Computed values

formula & case & theory & remark & result \\
\hline
initially pristine α-MoO3(010) with HF adsorbed at 10.8 nm⁻² & A = 1.29 nm² per surface cell & r2SCAN+rVV10 & a rebuilt layer, which a real surface needn't reach; the slab may be too thin & mean net Bader charge before modification, lifted surface O atoms bonded to 2 added H atoms -0.96 e; mean q_Bader(O) after modification, lifted surface O bonded to 2 added H atoms -1.26 e \\
HCl-dosed hydroxylated m-HfO2(001), 7.6 bridging OH/nm² before dosing and 5.7 HCl/nm² adsorbed & A = 1.05 nm² per surface cell & r2SCAN+rVV10 & a rebuilt layer, which a real surface needn't reach & average Bader charge, before surface modification, on surface Hf atoms that receive 1 added Cl 2.70 e; Q_Bader (mean, after modification) of surface Hf bonded to 1 added Cl 2.72 e; mean Hf–O back-bond length before modification, for back bonds that stay intact, surface Hf bonded to 1 of the added Cl 2.113 angstrom; average backbond length to O after the modification for surface Hf bound to 1 of the added Cl (intact backbonds only) 2.122 angstrom \\